Simulation summary

* non-crystalline HfO₂ with an areal fluorine density of 6.7 atoms nm⁻², reaction [C4H9S]* + MoO2Cl2 → Cl* + [C4H9S]MoO2Cl at a full inhibitor layer of butanethiol (bound by BuSH + F* → C4H9S* + HF; 4.2 per nm²), surface cell area 1.19 nm²: r2SCAN+rVV10 (remark: an unconfirmed saddle; one patch of a glass that a learned potential made; the slab has a lower form) reacting Mo-S distance at the transition state 2.61 Å, reacting Cl-Hf distance at the transition state 2.64 Å, reacting Mo-Cl distance at the transition state 2.86 Å, reacting S-Hf distance at the transition state 2.81 Å